At the PW6B95-D3(BJ)//ωB97X-D3(BJ) level, a ligand-exchange intermediate for IrCl(CO)<sub>3</sub>(g) + AlH(CH<sub>3</sub>)<sub>2</sub>(g) → IrH(CO)<sub>3</sub>(g) + Al(CH<sub>3</sub>)<sub>2</sub>Cl(g) (S = 0, old bonds retained and new bonds formed, not on the reaction path) (remark: not checked against measurements) shows an enthalpy at 298 K relative to the separated reactants of -166.1 kJ/mol.

At the rev-vdW-DF2//r²SCAN+rVV10 level, the etch reaction CoCl2(s) + DME(g) → CoCl2(DME)(g) (DME = 1,2-dimethoxyethane) of bulk CoCl2 (R-3m) (remark: only r2SCAN+rVV10 has a lab check's verdict) shows an overall reaction energy per atom removed of 0.68 eV.

According to ωB97M-V/SMD//B3LYP-D4 with no outer waters, [Pd(NH<sub>2</sub>OH)(H<sub>2</sub>O)<sub>3</sub>]²⁺ dissolved in water (square planar, singlet, ligand bound by 1 amine N, protonated at O on N; ligand, in any protonation state: hydroxylamine) has an intrinsic atomic orbital charge on Pd of 1.01 e, an intrinsic atomic orbital charge on the NH2OH ligand of 0.40 e, a mean intrinsic atomic orbital charge per water ligand of 0.20 e and an intrinsic atomic orbital charge on the most positive H of 0.455 e.

At the r2SCAN meta-GGA level, NiSi (Pnma, No. 62) (MnP structure with b < a < c, under uniaxial tensile stress in the [001] direction) shows a transverse strain (perpendicular to the load and to [100], at 1% tensile strain) of -0.8 %, a transverse strain (perpendicular to the load and to [100], at 2.5% tensile strain) of -2.0 %, a transverse strain (perpendicular to the load and to [100], at 5% tensile strain) of -3.8 %, a transverse strain (perpendicular to the load and to [100], at 7.5% tensile strain) of -7.0 %, a transverse strain (perpendicular to the load and to [100], at 10% tensile strain) of -8.9 % and a transverse strain (perpendicular to the load and to [100], at 12.5% tensile strain) of -9.7 %.